Calculated properties

## Al2AsSb [Pmm2]
GGA-PBEsol results
ΔEf: -0.25 eV/atom

## Sn₂Ge₃S₂Se₃ [R3m]
BEEF-vdW results
remark: doubtful: it includes the strain energy of another functional's geometry
ΔEf: -0.32 eV/atom

## TiLa₂MgO₆ [C2/m]
r2SCAN+D3(BJ)-ATM results
ΔEf: -3.61 eV/atom

## Ga₄NP₂Sb [Pmm2]
PET-OMat-S (machine-learned potential) results
ΔEf: -0.14 eV/atom

## NiHfSi₂ [Pmn2₁]
r2SCAN+rVV10 results
ΔEf: -0.59 eV/atom

## Fr2MoOI5 [I4mm]
HSE06 hybrid DFT results
remark: not the ground state
ΔEf: -1.22 eV/atom

## Au₂AgLi₃At₆ [P31m]
r2SCAN meta-GGA results
ΔEf: -0.76 eV/atom

## Ag₂Nb₃ [I4/mmm]
MACE-MPA-0 (machine-learned potential) results
ΔEf: 0.10 eV/atom

## Al2InSe2S2 [Cm]
PET-OMat-S (machine-learned potential) results
ΔEf: -0.66 eV/atom

## ZnPtAl5 [P4/mmm]
GGA-PBEsol results
ΔEf: -0.29 eV/atom

## Mg3Zn3S4Se2 [P3m1]
SCAN results
remark: doubtful: it includes the strain energy of another functional's geometry
ΔEf: -1.24 eV/atom

## SnGeSeTe [Pm]
GGA-PBEsol results
ΔEf: -0.25 eV/atom

## Y₄NS₃ [I4/mmm]
r2SCAN+SOC results
ΔEf: -2.12 eV/atom

## CaTiF6 [Fm-3m]
PET-MAD-S 1.6 (machine-learned potential) results
ΔEf: -3.93 eV/atom

## dilithium telluride [P4/nmm]
HSE06 hybrid DFT results
ΔEf: -1.11 eV/atom
experiment: Li2Te (Fm-3m): formation enthalpy -355.64 kJ/mol (298.15 K)

## HgAg₂GeSe₃Te [Cm]
r2SCAN meta-GGA results
ΔEf: -0.21 eV/atom

## Ba₃S₂Te [P3̄m1]
PET-OMAD-S+D3(BJ) (machine-learned potential) results
ΔEf: -2.07 eV/atom

## Hg4ZnSeTe4 [R3m]
GGA-PBEsol results
ΔEf: -0.19 eV/atom

## Ta₂Li₂SeS₃ [P3m1]
AM05 results
remark: doubtful: it includes the strain energy of another functional's geometry
ΔEf: -1.22 eV/atom

## PtRu₂ [P6̄2m]
r2SCAN meta-GGA results
ΔEf: 0.07 eV/atom

## Al₂ZrB₆ [R3̄m]
DFT-LDA results
ΔEf: -0.31 eV/atom

## LiH₂PO₃S [Cm]
GGA-PBEsol results
ΔEf: -1.52 eV/atom

## GaAlMg₃S₆ [R3m]
MACE-MPA-0 (machine-learned potential) results
ΔEf: -1.06 eV/atom

## GaIn₄PSb₄ [R3m]
PET-MAD-S 1.6 (machine-learned potential) results
ΔEf: -0.22 eV/atom